Calculated properties

LDA run on cubic MgLa3Ru in Pm-3m, biaxially strained by +1% in the (001) plane finished: density of states within about 0.2 eV of the Fermi energy = 0.928 states/eV per atom, energy difference ΔE with respect to the unstrained lattice = 1.834 meV per atom, average in-plane normal stress (+ tensile, − compressive) = 0.945 GPa
optPBE-vdW run on monoclinic La2Cr2C3 in C2/m finished: density of states within about 0.2 eV of the Fermi energy = 0.670 states/eV per atom
r²SCAN run on monoclinic CoRuP2 in P2_1/m finished: formation energy from the elements = -0.56 eV per atom
LDA run on CS2 in Cmce, at 1.5 GPa finished: electron band mass = 0.49 mₑ
r2SCAN+rVV10 run on rhombohedral Pb2SnI6 in R-3m finished: V/N = 42.0 Å3/atom
GAM run on tetragonal MnCu4Al5 in P4/mmm, biaxially strained by -0.75% in the (100) plane finished: net magnetic moment μ = 0.23 μB per atom
HSE06 run on tetragonal PtMn in P4/mmm, (100) in-plane biaxial strain of +3%, no out-of-plane cell relaxation finished: net magnetic moment μ = 0.00 μB per atom
LDA run on monoclinic MoPt3Se8 in C2/m finished: calculated band gap Eg = 0.00 eV
r2SCAN+rVV10 run on PdGa2F8 in C2/m finished: V/N = 11.5 Å3/atom
PET-OMat-S (machine-learned potential) run on hexagonal Co4ZnGaN2 in P-6m2 finished: elastic constant C44 = 71.89 GPa, Poisson's ratio from the Hill-averaged bulk and shear moduli = 0.340, polycrystalline longitudinal sound velocity = 5.870 km s⁻¹, aggregate shear-wave velocity VS = 2.892 km s⁻¹, θD from elastic constants = 442.9 K
LDA run on ZrMoN2 in R-3m finished: density of states within about 0.2 eV of the Fermi energy = 0.534 states/eV per atom, average electron speed at the Fermi level = 4.861 10⁵ m/s
PBEsol+DMFT run on orthorhombic CaCuO2 in Cmmm, biaxially strained by +1.5% in the (010) plane finished: largest lasting magnetic moment of any d shell in the paramagnetic regime = 0.786 μB, maximum equal-time d-shell moment = 0.917 μB